## orthorhombic Zr3TaN4 in #25
PET-OMat-S (machine-learned potential) results
remark: without LO-TO splitting
top zone-centre optical mode: 628 cm^-1

## tetragonal CsNaCdTe2 in #119
PET-OMAD-S (machine-learned potential) results
remark: without LO-TO splitting
top zone-centre optical mode: 208 cm^-1